Q: What does r2SCAN+D3(BJ) give for B3 magnesia?
A: The energy relative to the rocksalt structure is 183.5 meV/atom.

Q: What does MACE-MPA-0 (machine-learned potential) give for α-GeSe (Pnma) (remark: doubtful: it includes the strain energy of another functional's geometry)?
A: The energy relative to the rocksalt structure is -14.37 meV/atom.

Task: estimate the DFT (PBE) result for cinnabar-type cadmium telluride.
Answer: energy relative to the rocksalt structure -71.50 meV/atom

Q: What does DFT (PBEsol) give for anti-NiAs-type niobium mononitride (remark: doubtful: it includes the strain energy of another functional's geometry)?
A: The energy relative to the rocksalt structure is -152.5 meV/atom.

Task: estimate the DFT (PBE) result for zinc blende titanium monocarbide (F-43m, No. 216).
Answer: energy relative to the rocksalt structure 676.5 meV/atom

Q: What does DFT (r2SCAN) give for h-scandium mononitride (hexagonal wurtzite as starting point) (remark: doubtful: it includes the strain energy of another functional's geometry)?
A: The energy relative to the rocksalt structure is 121.1 meV/atom.

Task: estimate the r2SCAN+rVV10 result for rock salt lead(II) selenide (Fm-3m, No. 225) (relaxed from Pnma) (remark: doubtful: it includes the strain energy of another functional's geometry).
Answer: energy relative to the rocksalt structure 2.18 meV/atom

Q: What does DFT (PBE) give for B2 barium sulphide?
A: The energy relative to the rocksalt structure is 218.1 meV/atom.

Task: estimate the SevenNet-l3i5 (machine-learned potential) result for alpha-CsCl (Pm-3m).
Answer: energy relative to the rocksalt structure 50.33 meV/atom

Q: What does DFT (PBE) give for lithium fluoride (F-43m, No. 216)?
A: The energy relative to the rocksalt structure is 5.42 meV/atom.

Task: estimate the MACE-MPA-0 (machine-learned potential) result for germanium monosulfide (F-43m, No. 216) (remark: doubtful: it includes the strain energy of another functional's geometry).
Answer: energy relative to the rocksalt structure 250.9 meV/atom

Q: What does MACE-MPA-0 (machine-learned potential) give for AgCl (F-43m)?
A: The energy relative to the rocksalt structure is -24.10 meV/atom.

Q: What does SCAN give for lithium chloride (P63mc, No. 186)?
A: The energy relative to the rocksalt structure is 12.86 meV/atom.

Q: What does DFT (PBE) give for tantalum monocarbide (P63/mmc, No. 194) (remark: doubtful: it includes the strain energy of another functional's geometry)?
A: The energy relative to the rocksalt structure is 177.1 meV/atom.

Task: estimate the PET-OMat-S (machine-learned potential) result for SmTe (P63/mmc) (started as wurtzite).
Answer: energy relative to the rocksalt structure 234.6 meV/atom

Q: What does DFT (PBEsol) give for tin(II) telluride (P63/mmc, No. 194) (hexagonal wurtzite as starting point)?
A: The energy relative to the rocksalt structure is 174.7 meV/atom.

Task: estimate the DFT (PBEsol) result for KBr (P63/mmc).
Answer: energy relative to the rocksalt structure 52.66 meV/atom

Q: What does r2SCAN+SOC give for zinc blende hafnium mononitride (remark: doubtful: it includes the strain energy of another functional's geometry)?
A: The energy relative to the rocksalt structure is 261.8 meV/atom.

Task: estimate the DFT (PBE) result for germanium antimonide (F-43m, No. 216) (remark: doubtful).
Answer: energy relative to the rocksalt structure 143.6 meV/atom

Q: What does WC give for wurtzite MgS (P63mc) (started as wurtzite) (remark: doubtful: it includes the strain energy of another functional's geometry)?
A: The energy relative to the rocksalt structure is 71.25 meV/atom.

Task: estimate the DFT (PBEsol) result for CsCl-type sodium bromide.
Answer: energy relative to the rocksalt structure 129.6 meV/atom

Task: estimate the DFT (PBEsol) result for B2 lithium bromide.
Answer: energy relative to the rocksalt structure 260.3 meV/atom

Task: estimate the DFT (PBE) result for zirconium mononitride (F-43m, No. 216) (remark: doubtful: it includes the strain energy of another functional's geometry).
Answer: energy relative to the rocksalt structure 373.2 meV/atom

Task: estimate the revPBE result for lutetium monosulfide (F-43m, No. 216) (remark: doubtful: it includes the strain energy of another functional's geometry).
Answer: energy relative to the rocksalt structure 295.3 meV/atom

Task: estimate the r2SCAN+rVV10 result for α-GeTe (R3m) (remark: doubtful: it includes the strain energy of another functional's geometry).
Answer: energy relative to the rocksalt structure -26.58 meV/atom

Task: estimate the BLYP result for lutetium monoselenide (P63/mmc, No. 194) (remark: doubtful: it includes the strain energy of another functional's geometry).
Answer: energy relative to the rocksalt structure 17.45 meV/atom

Q: What does DFT-LDA give for barium monoxide (P63/mmc, No. 194)?
A: The energy relative to the rocksalt structure is 50.72 meV/atom.

Q: What does PW91 give for vanadium monoselenide (P63/mmc, No. 194) (remark: doubtful: it includes the strain energy of another functional's geometry)?
A: The energy relative to the rocksalt structure is -178.1 meV/atom.

Task: estimate the PET-OMat-S+D3(BJ) (machine-learned potential) result for calcium sulphide (P63/mmc, No. 194).
Answer: energy relative to the rocksalt structure 185.4 meV/atom

Task: estimate the DFT-LDA result for aluminum nitride (P63/mmc, No. 194) (remark: doubtful: it includes the strain energy of another functional's geometry).
Answer: energy relative to the rocksalt structure 169.2 meV/atom

Q: What does LDA (VWN) give for cadmium selenide (Fm-3m, No. 225) (relaxed from Pnma) (remark: doubtful: it includes the strain energy of another functional's geometry)?
A: The energy relative to the rocksalt structure is 0.14 meV/atom.

Q: What does DFT-LDA give for rubidium fluoride (P63/mmc, No. 194)?
A: The energy relative to the rocksalt structure is 79.64 meV/atom.